With HSE06 hybrid DFT, we obtain for the (001) YNiO3 surface (Pnma) (7.7 Å thin film) a highest spin magnetic moment among all atomic sites of 1.052 Bohr magnetons.

With mBEEF, we obtain for the (110) Cs2NaFeCl6 double perovskite surface (14.5 Å thin film) a highest spin magnetic moment among all atomic sites of 4.041 Bohr magnetons.

Calculations on the (100) surface of Cr2MnZnF8 (C2/m) (6.8 Å film) with r2SCAN meta-GGA (remark: not the ground state) yield a highest spin magnetic moment among all atomic sites of 4.299 Bohr magnetons.

With r²SCAN+D3(BJ)-ATM, we obtain for Mg2MoInO6 (R3) a highest spin magnetic moment among all atomic sites of 0.621 Bohr magnetons.

Calculations on the (11-20) RaRhF6 surface (R-3m) (7.6 Å thin film) with r2SCAN meta-GGA yield a highest spin magnetic moment among all atomic sites of 0.631 Bohr magnetons.

With DFT-LDA, we obtain for the (100) NpPd2Ge2 surface (I4/mmm) (4.1 Å thin film) (remark: doubtful: the result may have an error that comes from the set-up or the analysis) a highest spin magnetic moment among all atomic sites of 3.669 Bohr magnetons.

With DFT (PBEsol), we obtain for CsMnO6At (P312) (remark: doubtful: the moment doesn't fit the electron count, so bands are partly filled on this k-mesh) a highest spin magnetic moment among all atomic sites of 2.418 Bohr magnetons.

Measurements on MnS (α, Fm-3m) find an ordered moment of 5 μB (for Mn, 4.2 K). Calculations on MnS (I-4m2) with DFT (PBEsol) yield a highest spin magnetic moment among all atomic sites of 3.784 Bohr magnetons.

Calculations on H2MnOCl2 (Pnma) with r2SCAN meta-GGA yield a highest spin magnetic moment among all atomic sites of 4.348 Bohr magnetons.

Calculations on the (010) double perovskite Sr2InReO6 surface (11.5 Å thin film) with BLYP yield a highest spin magnetic moment among all atomic sites of 1.338 Bohr magnetons.

With TM, we obtain for P substituting for N (P_N) (next to 1 S and 1 V) in VS2N3Cl2 (P-1) (x_P = 16.7%) (remark: doubtful: differences from other cells or methods may come from unequal k-meshes, smearings or other settings) a highest spin magnetic moment among all atomic sites of 0.960 Bohr magnetons.

With PBEsol+U, we obtain for the (0001) rhombohedral HoOF surface (12.5 Å thin film) a highest spin magnetic moment among all atomic sites of 3.939 Bohr magnetons.